DFT results

Crystal	Symmetry	System	Functional	Remark	Result
α-aluminum(III) oxide	R-3c	molybdenum on the aluminum site (Mo_Al)	G0W0@r2SCAN + r2SCAN relaxation energies	less sure for a partly filled d or f shell; a charge may not be stable; the host's gap may be too narrow; not converged with the cell's size; not checked against measurements	(−3/−2) CTL above the VBM 8.80 eV
Ti(CH3)Cp2 adsorbed on Si-terminated C49-TiSi2(021) (axes a < c < b)	-	-	optB88-vdW//rev-vdW-DF2	the same calculation in rev-vdW-DF2 missed its lab check; some starts fell apart, so it may be short-lived	formation energy referenced to solid Ti and gas-phase CH4 and H2 9.66 eV
monoclinic hafnium(IV) oxide	-	pair made of an oxygen-site vacancy and yttrium on the hafnium site (V_O–Y_Hf), charge 0, spin 1/2, on the O site with 3 Hf at a mean 2.08 Å, about C1 symmetry, nucleus: Hf with 6 O at 2.04 to 2.23 Å, 3.45 Å from the atom with the most spin	DD-PBE0 on HSE06 geometries	hardly checked against measurements for such a metal; the orbital term is left out, and may be large; the isotropic part lacks core polarization	¹⁷⁷Hf Fermi contact hyperfine interaction 81.1 MHz; ¹⁷⁷Hf dipolar HFC A_dip (A∥ = A_iso + 2A_dip) 10.3 MHz
gaseous Ta(NEt)I3	-	-	PBE0-D3(BJ)	-	Ta-N internuclear separation (center-ligand) 1.733 Å; Ta-I internuclear separation (center-ligand) 2.642 Å; IAO atomic charge at the Ta center 0.95 e; Bader partial charge on the Ta centre 2.11 e
pristine platinum (111) surface	-	one impact of a neutral 4 eV Xe atom, projectile launched 45° from the normal, aimed to miss one top-layer platinum atom by 1.37 Å and another by 0.74 Å, 0 K substrate, depths taken from the highest host atom, negative above it	r2SCAN molecular dynamics	one trajectory, not a mean	slab KE at t = 1.3 fs 0.00 eV; slab KE at t = 27.2 fs 0.00 eV; slab KE at t = 53.7 fs 0.00 eV; slab KE at t = 80.2 fs 0.00 eV; slab KE at t = 107.3 fs 0.01 eV; slab KE at t = 136.3 fs 0.18 eV
methylated amorphous SiO2 (a model of SiOCH), with 2.8 Si-CH3 and 1.4 OH per nm²	-	reaction O-H* + GeCl4 → O-GeCl3* + HCl, 1.45 nm² cell	HSE06-D3(BJ)//r2SCAN+rVV10	r2SCAN+rVV10 missed its lab check on barriers; one patch of a glass that a learned potential made; the slab may have a lower form	energy barrier with respect to the adsorbed state 1.15 eV; E_TS − E(separated reactants) 0.54 eV
reaction Rh(C2H4)2(acac)(g) + 8 N2O(g) → Rh(s) + 2 C2H4(g) + 5 CO2(g) + 7/2 H2(g) + 8 N2(g)	-	acac: acetylacetonate	r2SCAN+rVV10//rev-vdW-DF2	this method missed its lab check, putting depositions too far uphill	electronic energy of reaction -17.47 eV; ΔG at 200 °C with each gas at 1 bar -24.94 eV; ΔG at 300 °C with each gas at 1 bar -26.26 eV; ΔG at 400 °C with each gas at 1 bar -27.59 eV
clean (100)-oriented TiN surface	-	Si atom (in C3H7Cl2Si; bonded to C and 2 Cl, and to Ti of the surface) of reacted Si(nPr)Cl3 (split into C3H7Cl2Si (on Ti) and Cl (on Ti)), surface coverage 0.86 nm⁻²	RPBE ΔSCF on r2SCAN+rVV10 geometries	not checked against measurements; other products may be lower	core-level Si 2p3/2 binding-energy shift (relative to Si bonded to C and 3 Cl in gaseous Si(nPr)Cl3, after adding the adsorbate-free surface's work function) -4.99 eV